GGA-PBE predicts that NbP (110) (space group I4₁md) (7.1 Å film) has a nearest-neighbor distance averaged over all atoms of 2.465 angstrom, a film thickness (nucleus to nucleus) of 6.046 angstrom and a shortest nearest-neighbor distance of 2.391 angstrom.
GGA-PBEsol predicts that ordered PbTe₀.₅S₀.₅ (112̄0) (space group R3̄m) (8.7 Å film) has a nearest-neighbor distance averaged over all atoms of 2.812 angstrom, a film thickness (nucleus to nucleus) of 6.812 angstrom and a shortest nearest-neighbor distance of 2.733 angstrom.
r²SCAN predicts that Sc₂GeHfO₇ (010) (space group Cm) (8.8 Å film) has a nearest-neighbor distance averaged over all atoms of 1.876 angstrom, a film thickness (nucleus to nucleus) of 7.928 angstrom and a shortest nearest-neighbor distance of 1.728 angstrom.
GGA-PBEsol gives vacancy-ordered double perovskite Cs₂SnI₆ (111) (20.0 Å film) a nearest-neighbor distance averaged over all atoms of 3.119 angstrom, a film thickness (nucleus to nucleus) of 16.64 angstrom and a shortest nearest-neighbor distance of 2.856 angstrom.
GGA-PBEsol predicts that In₂AlAs₂Sb (010) (space group Imm2) (6.5 Å film) has a nearest-neighbor distance averaged over all atoms of 2.610 angstrom, a film thickness (nucleus to nucleus) of 4.955 angstrom and a shortest nearest-neighbor distance of 2.509 angstrom.
GGA-PBE predicts that a two-dimensional structure of Mo₃Se₂S₄ has a nearest-neighbor distance averaged over all atoms of 2.440 angstrom, an out-of-plane distance between the outermost atoms of 3.450 angstrom, a lattice parameter along the a axis of 5.587 angstrom, an average distance from Se to its 3 nearest neighbors of 2.546 angstrom and an average distance from S to its 3 nearest neighbors of 2.411 angstrom.
GGA-PBEsol gives ScPdZn (100) (space group Cmcm) (8.5 Å film) a nearest-neighbor distance averaged over all atoms of 2.633 angstrom, a film thickness (nucleus to nucleus) of 6.344 angstrom and a shortest nearest-neighbor distance of 2.595 angstrom.
GGA-PBEsol predicts that ZnGePAs (112̄0) (space group R3m) (5.9 Å film) has a nearest-neighbor distance averaged over all atoms of 2.315 angstrom, a film thickness (nucleus to nucleus) of 4.405 angstrom and a shortest nearest-neighbor distance of 2.230 angstrom.
PBE+D3(BJ) predicts that a two-dimensional structure of WSSe (space group P3̄m1) (2 layers) has a nearest-neighbor distance averaged over all atoms of 2.454 angstrom, an out-of-plane distance between the outermost atoms of 9.455 angstrom and a mean interlayer distance of 6.132 angstrom.
GGA-PBE predicts that the (100) surface of SrAg2Si2 (space group I4/mmm) (8.8 Å film) has a nearest-neighbor distance averaged over all atoms of 2.623 angstrom, a film thickness (nucleus to nucleus) of 6.748 angstrom and a shortest nearest-neighbor distance of 2.302 angstrom.
GGA-PBEsol predicts that a (110)-oriented slab of PbBi (about 12 Å thick ({100} on the underlying cubic axes), with In for the outermost Pb) has a nearest-neighbor distance averaged over all atoms of 3.346 angstrom, an out-of-plane distance between the outermost atoms of 9.834 angstrom and a distance from a substituted site to the nearest host atom in the film of 3.452 angstrom.
GGA-PBE gives CaPd₂Ge₂ (100) (space group I4/mmm) (4.4 Å film) a nearest-neighbor distance averaged over all atoms of 2.569 angstrom, a film thickness (nucleus to nucleus) of 2.655 angstrom and a shortest nearest-neighbor distance of 2.486 angstrom.
GGA-PBEsol gives ordered Ta₀.₅Nb₀.₅C (112̄0) (space group R3̄m) (6.3 Å film) a nearest-neighbor distance averaged over all atoms of 2.120 angstrom, a film thickness (nucleus to nucleus) of 4.708 angstrom and a shortest nearest-neighbor distance of 2.062 angstrom.
GGA-PBEsol predicts that KCoMnAs₂ (100) (space group I4̄m2) (5.7 Å film) has a nearest-neighbor distance averaged over all atoms of 2.501 angstrom, a film thickness (nucleus to nucleus) of 4.491 angstrom and a shortest nearest-neighbor distance of 2.218 angstrom.
GGA-PBEsol gives TiW₆ (110) (space group C2/m) (8.6 Å film) a nearest-neighbor distance averaged over all atoms of 2.608 angstrom, a film thickness (nucleus to nucleus) of 7.686 angstrom and a shortest nearest-neighbor distance of 2.506 angstrom.
GGA-PBE gives ordered Ge₀.₅Si₀.₅O₂ (001) (space group P2₁/c) (9.4 Å film) a nearest-neighbor distance averaged over all atoms of 1.746 angstrom, a film thickness (nucleus to nucleus) of 8.925 angstrom and a shortest nearest-neighbor distance of 1.651 angstrom.
PBE+D3(BJ) predicts that a sheet of YCl3 (space group C2/m) (2 layers) has a nearest-neighbor distance averaged over all atoms of 2.638 angstrom, an out-of-plane distance between the outermost atoms of 8.980 angstrom and a mean interlayer distance of 5.997 angstrom.
GGA-PBEsol predicts that Co₂NiSi₆ (100) (space group I4/mmm) (7.5 Å film) has a nearest-neighbor distance averaged over all atoms of 2.294 angstrom, a film thickness (nucleus to nucleus) of 5.900 angstrom and a shortest nearest-neighbor distance of 2.250 angstrom.
GGA-PBE gives TiSnTe₄ (110) (space group Imma) (11.4 Å film) a nearest-neighbor distance averaged over all atoms of 2.747 angstrom, a film thickness (nucleus to nucleus) of 11.45 angstrom and a shortest nearest-neighbor distance of 2.635 angstrom.
GGA-PBE predicts that GdTl₃ (111) (space group Pm3̄m) (5.5 Å film) has a nearest-neighbor distance averaged over all atoms of 3.181 angstrom, a film thickness (nucleus to nucleus) of 3.040 angstrom and a shortest nearest-neighbor distance of 3.172 angstrom.
GGA-PBEsol gives the (111) surface of Cu (space group Fm-3m) (10.3 Å film) a nearest-neighbor distance averaged over all atoms of 2.507 angstrom, a film thickness (nucleus to nucleus) of 8.175 angstrom and a shortest nearest-neighbor distance of 2.506 angstrom.
r²SCAN predicts that the (001) surface of rock-salt BaO (space group Fm-3m) (8.4 Å film) has a nearest-neighbor distance averaged over all atoms of 2.712 angstrom, a film thickness (nucleus to nucleus) of 5.515 angstrom and a shortest nearest-neighbor distance of 2.667 angstrom.
GGA-PBE gives Li₃As (110) (space group Fm3̄m) (15.2 Å film) a nearest-neighbor distance averaged over all atoms of 2.592 angstrom, a film thickness (nucleus to nucleus) of 13.35 angstrom and a shortest nearest-neighbor distance of 2.504 angstrom.
PBE+D3(BJ) predicts that a sheet of Janus SnSSe (space group P3m1) (3 layers) has a nearest-neighbor distance averaged over all atoms of 2.639 angstrom, an out-of-plane distance between the outermost atoms of 14.93 angstrom and a mean interlayer distance of 5.924 angstrom.
GGA-PBE predicts that a two-dimensional structure of AlB₃N₄ has a nearest-neighbor distance averaged over all atoms of 1.502 angstrom, an out-of-plane distance between the outermost atoms of 0.000 angstrom, a lattice parameter along the a axis of 5.365 angstrom, an average distance from B to its 3 nearest neighbors of 1.496 angstrom and an average distance from Al to its 3 nearest neighbors of 1.715 angstrom.
GGA-PBEsol gives Nb₂Cr₂CN (010) (space group P2₁/m) (9.1 Å film) (remark: doubtful) a nearest-neighbor distance averaged over all atoms of 2.014 angstrom and a film thickness (nucleus to nucleus) of 7.762 angstrom.
GGA-PBE predicts that the (001) surface of NbW2 (space group I4/mmm) (9.7 Å film) has a nearest-neighbor distance averaged over all atoms of 2.700 angstrom, a film thickness (nucleus to nucleus) of 7.709 angstrom and a shortest nearest-neighbor distance of 2.678 angstrom.
GGA-PBEsol gives InGa₂Al₂As₅ (112̄0) (space group R3m) (8.1 Å film) a nearest-neighbor distance averaged over all atoms of 2.457 angstrom, a film thickness (nucleus to nucleus) of 7.160 angstrom and a shortest nearest-neighbor distance of 2.428 angstrom.
rev-vdW-DF2 gives a two-dimensional structure of PtSSe (space group C2/m) (3 layers) a nearest-neighbor distance averaged over all atoms of 2.443 angstrom, an out-of-plane distance between the outermost atoms of 12.80 angstrom and a mean interlayer distance of 5.084 angstrom.
GGA-PBEsol predicts that the (11-20) surface of PbCdTe2 (space group R-3m) (6.6 Å film) has a nearest-neighbor distance averaged over all atoms of 2.905 angstrom, a film thickness (nucleus to nucleus) of 4.567 angstrom and a shortest nearest-neighbor distance of 2.787 angstrom.
GGA-PBEsol predicts that the (001) surface of TiRuGe (space group P4/nmm) (12.1 Å film) has a nearest-neighbor distance averaged over all atoms of 2.580 angstrom, a film thickness (nucleus to nucleus) of 9.433 angstrom and a shortest nearest-neighbor distance of 2.559 angstrom.
r2SCAN+D3(BJ) gives a two-dimensional structure of AgBiOCl₂ (space group Cmcm) (2 layers) a nearest-neighbor distance averaged over all atoms of 2.426 angstrom, an out-of-plane distance between the outermost atoms of 11.20 angstrom and a mean interlayer distance of 6.537 angstrom.